DFT results

When the BaInO6Te (11-20) surface (#149) (5.5 Å slab) is calculated with HISS, the N(E) within ~0.2 eV of EF is 0.596 states/eV per atom.
When the CdPbS3Sn (11-20) surface (#156) (6.0 Å slab) is calculated with PBEsol+D3, the theoretical energy gap is 0.58 eV.